{"formula": "BiIrS", "sg": "P213", "xc": "G0W0 with spin-orbit coupling", "theoretical E_gap [eV]": 1.09}